Calculated properties

α-cristobalite SiO2(101) surface with 4.9 single silanols/nm², etch step (*O)SiF(CH3)2 + HF(g) + NH3(g) → *OH + NH3(g) + SiF2(CH3)2(g) (HF breaking the last Si-O back bond, with NH3 as the proton's relay), 1.63 nm² slab model by r2SCAN+rVV10 (remark: a proton is already shared or passed in the adsorbed state) -> zero-point correction to the activation barrier (from the adsorbed state) -0.07 eV, zero-point correction to the co-adsorption energy of both molecules before reaction 0.26 eV
aqueous-phase conversion of [Ru(CH3N5)2(OH)2(H2O)2]⁺ to [Ru(CH2N5)(CH3N5)(OH)2(H2O)2] with release of H⁺, ligand, in any protonation state: 5-aminotetrazolate by ωB97M-V/SMD//B3LYP-D4 with 12 explicit outer waters (remark: this method missed its lab check; the method's mean absolute error on like measurements is 1.6 log units) -> pKa at 25 °C 3.3, standard Gibbs energy of reaction at 25 °C 19.0 kJ/mol
monoclinic ZrO2 (P2_1/c), point defect Zr_i, total magnetization (μB): 0 for q = +4, 1 for q = +3 by HISS (remark: an unsure charge correction; such values missed their lab check) -> relaxation energy (charge +4, from the geometry of charge +3) 0.90 eV, Huang Rhys factor (charge +4, from the geometry of charge +3) 16, effective phonon energy (charge +4, along the +4/+3 configuration coordinate) 49 meV, relaxation energy (charge +3, from the geometry of charge +4) 0.92 eV, Huang Rhys factor (charge +3, from the geometry of charge +4) 16, effective phonon energy (charge +3, along the +4/+3 configuration coordinate) 49 meV
Si vacancy near the interface of nitrided SiO2 on the polar faces of 4H-SiC, 3.2 Å into 4H-SiC from interface 1, Si face (0001) of 4H-SiC against nitrided SiO2 by HISS (remark: one site in one model; the defect moves or rebonds away from this site; its rebonding leaves an atom further out short of a bond; the same calculation in HSE06 missed its lab check) -> transition level above valence band of 4H-SiC (+2/+1) 1.16 eV, transition level above valence band of 4H-SiC (+1/-1) 2.15 eV
amorphous GeS2, reaction Ge-S + HCl → Ge-Cl + H-S of one molecule with one Ge-S bond, at one 2.21 Å bond picked as typical, with the attacked Ge bonded to 4 S, and the leaving S to 2 Ge at an angle of 98° to the bond, with the molecule beside it, before it reacts by r2SCAN+rVV10 (remark: a learned potential made the glass) -> distance from the attacked Ge to the leaving S 2.19 Å, distance from the attacked Ge to the molecule's Cl 4.33 Å, distance from the molecule's Cl to the transferred H 1.31 Å, distance from the leaving S to the transferred H 3.03 Å
an extra Ir atom in borophosphosilicate glass with three B and two P to 14 Si, charge 0, mean over cells' lowest sites by HSE06 on r2SCAN geometries (remark: not checked against measurements; the glass is a bond-switching model) -> solution energy (against a free Ir atom) -2.33 eV
cubic GaAs, point defect Pd_Ga, charge 0, spin 3/2, about Td symmetry, nucleus: Pd with 4 As at 2.45 to 2.46 Å, part of the defect and with the most spin by DD-PBE0 on HSE06 geometries (remark: transition-metal guests' couplings missed their lab check; the ground state is unsure; the orbital term is left out, and may be large) -> isotropic ¹⁰⁵Pd hyperfine coupling a 22.8 MHz, axial ¹⁰⁵Pd hyperfine coupling b (A∥ = a + 2b) 0.00 MHz
adsorbate-free Ta (110) facet, C atom (in C14H17Ru; bonded to H, 2 C and Ru, and to Ta of the surface) of reacted Ru(EtCp)2 (split into C14H17Ru (on Ta) and H (on Ta)), adsorbed at an areal density of 0.81/nm² by r2SCAN+rVV10 (remark: other products may be lower) -> bond length C-H 1.14 Å, shortest bond length C-C 1.45 Å, longest bond length C-C 1.46 Å, bond length C-Ru 2.23 Å, bond length C-Ta (to the surface) 2.44 Å, height above the adsorbate-free surface's top heavy atom 2.6 Å